Calculated properties

Ga2AlB3N6 in P-62m; HSE06+D3; mean electron mass 0.88 m_e
Li2SnGeS4 in Cm; DFT-LDA; mean electron mass 0.45 m_e